DFT results

GaNbO<sub>4</sub> in C2/m; DFT (PBE); net spin moment 0.00 μB per atom
La2MgAl in Fm-3m; r2SCAN meta-GGA; formation energy -0.27 eV per atom
MnRh3N in Pm-3m; r2SCAN meta-GGA; net spin moment 1.20 μB per atom
Gd<sub>2</sub>NiMnO<sub>6</sub> double perovskite; DFT (PBE); formation energy -2.43 eV per atom
CsBi<sub>2</sub>CdO<sub>6</sub> in P2, non-spin-polarized; r²SCAN+rVV10; incompressibility 43 GPa
KTiCl<sub>3</sub> in P6<sub>3</sub>/mmc; rev-vdW-DF2 (remark: the magnetic order is undecided); maximum on-site magnetic moment 0.78 μ_B; saturation magnetisation μ_0M_s 0.00 T; unsigned degree of spin polarisation at E<sub>F</sub> 0.0 %; energy advantage of parallel spin alignment over the best alternative arrangement -3 meV per magnetic atom
Tl<sub>5</sub>InTe<sub>4</sub> in P-1; r²SCAN+rVV10; modulus of elasticity in shear 5.8 GPa; elastic modulus 15.7 GPa
NaSbF<sub>6</sub> in Fm-3m; HSE06 hybrid DFT; computed bandgap 7.71 eV
La<sub>2</sub>Ti<sub>2</sub>Sb<sub>2</sub>O<sub>3</sub> in I4/mmm; r2SCAN meta-GGA; formation energy -2.45 eV per atom
Co<sub>3</sub>Fe<sub>9</sub>O<sub>16</sub> in P2/m; r²SCAN+U; formation energy -1.61 eV per atom
Co<sub>2</sub>PdNb<sub>4</sub>Se<sub>12</sub> in C2/m; r²SCAN+rVV10; cell volume per atom 21.3 Å³ per atom
zinc-blende CuCl; AFQMC on cohesion (with the RPA's size correction); atomisation energy per atom calculated with AFQMC 3.18 eV per atom; correlation fraction of the cohesive energy (E<sub>coh</sub>^corr/E<sub>coh</sub>) 41 %; vs experimental value: cohesive energy = 142.7 kcal/mol
LiCu3O2 in Ibam; HSE06 hybrid DFT; computed bandgap 1.89 eV
LiMgBi in P6<sub>3</sub>mc; HSE06 hybrid DFT; computed bandgap 0.67 eV; vs experimental value: LiMgBi (antifluorite type, F-43m): band gap = 0.4 eV
Rb<sub>4</sub>Pb<sub>2</sub>Hf<sub>3</sub>O<sub>7</sub> in P-1; r2SCAN meta-GGA; cell volume per atom 25.3 Å³ per atom
ScTa<sub>2</sub>CoB<sub>4</sub> in Immm; r2SCAN meta-GGA; formation energy -0.47 eV per atom
ordered Na<sub>0.75</sub>Li<sub>0.25</sub>Br in Cmc2<sub>1</sub>; DFT (PBE); cell volume per atom 27.2 Å³ per atom
Sc<sub>3</sub>PbO in Pm-3m; DFT (PBE); cell volume per atom 18.1 Å³ per atom
Mg<sub>7</sub>Bi<sub>5</sub> in R-3m; r²SCAN+rVV10; density ρ 6.09 g cm⁻³; E<sub>coh</sub> 2.38 eV per atom; DOS at E<sub>F</sub> 0.258 per eV per atom
LuFe2P2 in I4/mmm; r2SCAN meta-GGA; net spin moment 0.00 μB per atom
RbCr<sub>2</sub>MoO<sub>8</sub> in P3m1; r2SCAN meta-GGA; formation energy -2.15 eV per atom
LuYNCl<sub>3</sub> in P2<sub>1</sub>/m; HSE06 hybrid DFT; cell volume per atom 22.1 Å³ per atom
CsKSrWO<sub>5</sub> in P4/nmm; PBEsol, Reuss's bound at 300 K; B<sub>R</sub> (300 K, PBEsol) 49.1 GPa
BiAuBr6 in P42/m; r²SCAN+rVV10; net spin moment 0.00 μB per atom